Simulation summary

| compound | space group | functional | theoretical E_g (direct) [eV] | mass per unit volume [g/cm3] | decomposition energy ΔE_d (compound minus competing phases) [meV atom⁻¹] |
|---|---|---|---|---|---|
| orthorhombic K2LiAlP2 | Ibam, no. 72 | HSE06 | 2.98 | 2.10 | -71 |